{"compound": "C15H17N3O2", "space_group": "P21", "method": "HSE06", "calculated band gap [eV]": 4.29}
{"compound": "TcKRb2O4", "space_group": "I-4", "method": "HSE06", "calculated band gap [eV]": 2.22}
{"compound": "C6H6ClN", "space_group": "P2_1/c", "method": "HSE06", "calculated band gap [eV]": 5.17}
{"compound": "AuAgCs4As2", "space_group": "C2/m", "method": "HSE06", "calculated band gap [eV]": 1.49}
{"compound": "ScNaRbCl5", "space_group": "C2/c", "method": "r²SCAN+rVV10", "calculated band gap [eV]": 4.08}
{"compound": "BaAg2CuV2O8", "space_group": "P-1", "method": "HSE06", "calculated band gap [eV]": 3.11}
{"compound": "Tl4Sb2S5", "space_group": "Cm", "method": "HSE06", "calculated band gap [eV]": 1.38}
{"compound": "Li2KBN2", "space_group": "I4/mmm", "method": "HSE06", "calculated band gap [eV]": 4.43}
{"compound": "C10H22O4", "space_group": "P2_1/c", "method": "r²SCAN+rVV10", "calculated band gap [eV]": 6.21}
{"compound": "Ag5Cl2F5", "space_group": "P-1", "method": "r2SCAN", "calculated band gap [eV]": 0.00}
{"compound": "NaK2SbF6", "space_group": "P2_1/c", "method": "HSE06", "calculated band gap [eV]": 5.43}
{"compound": "C12H26Cl4N2O2Pt", "space_group": "P-1", "method": "HSE06", "calculated band gap [eV]": 3.59}
{"compound": "Fe4NiZnO8", "space_group": "R3m", "method": "HSE06", "calculated band gap [eV]": 2.19, "experiment": "Ni0.5Zn0.5Fe2O4 (alloy, Fd-3m): optical gap = 1.98 eV (ceramic, direct, sintered at 900 C)"}
{"compound": "U3PbO8", "space_group": "P-1", "method": "HSE06", "calculated band gap [eV]": 1.87}
{"compound": "CuSiF6·4H2O", "space_group": "P2_1/c", "method": "HSE06", "calculated band gap [eV]": 5.17}
{"compound": "TaBaCs5P4", "space_group": "Cc", "method": "r²SCAN+rVV10", "calculated band gap [eV]": 1.01}
{"compound": "RbAgCu2Br4", "space_group": "I222", "method": "r²SCAN+rVV10", "calculated band gap [eV]": 2.00}
{"compound": "Ir7Er4Ge6", "space_group": "Im-3m", "method": "r2SCAN", "remark": "4f levels left out", "calculated band gap [eV]": 0.00}
{"compound": "C9H24Ga2N2", "space_group": "P2/c", "method": "HSE06", "calculated band gap [eV]": 6.12}
{"compound": "Ti2ZrSr3O9", "space_group": "P-3m1", "method": "r2SCAN", "calculated band gap [eV]": 2.65}
{"compound": "YBaBS4", "space_group": "P2_1/m", "method": "r2SCAN", "calculated band gap [eV]": 2.23}
{"compound": "ThPo2I2", "space_group": "C2/m", "method": "r²SCAN+rVV10", "calculated band gap [eV]": 0.39}
{"compound": "BaSi7P10", "space_group": "P1", "method": "r2SCAN", "calculated band gap [eV]": 1.01}
{"compound": "TaI2Br2", "space_group": "Immm", "method": "HSE06", "calculated band gap [eV]": 1.82}